Computed values

Q: What does rev-vdW-DF2 give for the band of the Si-O stretch of OH bonded to Si (mixed with the bend of OH bonded to Si; motion of the slab's own bonds; the 2nd highest in wavenumber of 3 such; 3 modes per cell) at the reacting site after the step O-H* + SiPh(OMe)3 → O-SiPh(OMe)2* + MeOH on SiO2(101) (α-cristobalite, 4.9 single silanols/nm²) (lateral cell size 1.6 nm²) (remark: such values missed their lab check in r2SCAN+rVV10; the product may have lower forms)?
A: The intensity-weighted mean harmonic frequency is 936 cm^-1.